First-principles data

NbTi3Si2Ge2 (Pmmm), +0.75% uniaxial strain along [010]
functional: PBEsol
volume: 15.3 Å³ per atom

ScNbO$_4$ (P-4m2, tetragonal), at 8 GPa
functional: MACE-MPA-0 (machine-learned potential)
volume: 10.4 Å³ per atom